Computed values

At the RPBE//r2SCAN+rVV10 level, the reaction O-H* + HfCp(NMe2)3 → O-Hf(NMe2)3* + CpH (first ligand exchange) on α-cristobalite SiO₂(101) with 4.9 Q3 silanols (single Si-OH) per nm² (lateral cell area of 1.63 nm²) (remark: not checked against measurements; includes a rearrangement after desorption; other bonds change too) shows a product desorption energy of -1.12 eV.